Crystal; Symmetry; Theory; Result
MnMg2BaTe4; Cmcm, #63; r²SCAN+rVV10; "calculated lowest direct bandgap 1.56 eV; calculated E_g^SOC 1.36 eV"
Ca2OSe; P4/nmm; HSE06; "calculated lowest direct bandgap 3.52 eV; calculated E_g^SOC 3.45 eV"
MnCaO2; P4/mmm, #123; r²SCAN+U; calculated lowest direct bandgap 3.13 eV
UIn2NaBr6; R3, #146; HSE06; calculated lowest direct bandgap 2.89 eV
PaFeCoO6; P4_2nm, #102; HSE06; "calculated lowest direct bandgap 1.78 eV; calculated E_g^SOC 1.67 eV"
ScHBrCl; P6_3mc, #186; HSE06; "calculated lowest direct bandgap 3.95 eV; calculated E_g^SOC 3.79 eV"
Fe3Ca2O8; P-1, #2; GW (G0W0@r²SCAN); "calculated lowest direct bandgap 2.12 eV; calculated E_g^SOC 2.00 eV; Z(VBM) 0.67; QP renormalization factor Z_CBM 0.66"
OsTlNaF6; P312, #149; HSE06; calculated lowest direct bandgap 2.29 eV
CdH4P2O4; C2/c, #15; HSE06; "calculated lowest direct bandgap 6.44 eV; calculated E_g^SOC 6.35 eV"
Sr2MnPaO6; I4/mmm; r²SCAN+U; "calculated lowest direct bandgap 1.61 eV; calculated E_g^SOC 1.40 eV"
NaKTeF6; P312, #149; r²SCAN; "calculated lowest direct bandgap 4.40 eV; calculated E_g^SOC 4.21 eV"
Ir2RuBa4O10; Cmc2_1, #36; r²SCAN; "calculated lowest direct bandgap 0.50 eV; calculated E_g^SOC 0.27 eV"